Formula, Symmetry, Method, Calculated E_gap [eV], measured
KMoS2, "P2/m, #10", DFT-HSE06, 1.4, -
BAs3O6, "P-1, #2", DFT-HSE06, 5.3, -
cubic La2O3, Ia-3, DFT-HSE06, 4.9, "La2O3 (C-form, Ia-3): optical gap 5.6 eV (film, onset of strong absorption, UV absorption edge)"
Mg3TeO6, Ia-3, DFT-HSE06, 4.1, -